DFT results

1. B2 LaIn: DFT (r2SCAN) V/N 31.0 Å^3/atom